Sr₂CoAl (space group R3m, No. 160) was studied in GGA-PBEsol, where its lowest optical-branch frequency at the BZ center (negative for an imaginary mode) equals 71.38 cm⁻¹.
BaRh₂S₆ (space group P3̄1m, No. 162) was studied in PET-OMAD-S (machine-learned potential), where its lowest optical-branch frequency at the BZ center (negative for an imaginary mode) equals -51.24 cm⁻¹.
AgGaGeSe₄ (space group I4̄, No. 82) was studied in MACE-MPA-0 (machine-learned potential), where its lowest optical-branch frequency at the BZ center (negative for an imaginary mode) equals 46.34 cm⁻¹.
Hg6S4SeTe (space group Cm) was studied in PET-OMat-S (machine-learned potential), where its lowest optical-branch frequency at the BZ center (negative for an imaginary mode) equals 14.99 cm⁻¹.
MoMnIr2 (space group P4/mmm) was studied in GGA-PBEsol, where its lowest optical-branch frequency at the BZ center (negative for an imaginary mode) equals 106.7 cm⁻¹.
Fr2PtF6 (space group Fm-3m) was studied in PET-MAD-S 1.6 (machine-learned potential), where its lowest optical-branch frequency at the BZ center (negative for an imaginary mode) equals 53.60 cm⁻¹.
Co2AuSn (space group P4/mmm) (-1% biaxial strain in the (100) plane) was studied in GGA-PBEsol, where its lowest optical-branch frequency at the BZ center (negative for an imaginary mode) equals 92.62 cm⁻¹.
Within PET-MAD-S 1.6 (machine-learned potential), Be8HfTi3 (space group Fmmm) is found to have a lowest optical-branch frequency at the BZ center (negative for an imaginary mode) of -141.8 cm⁻¹.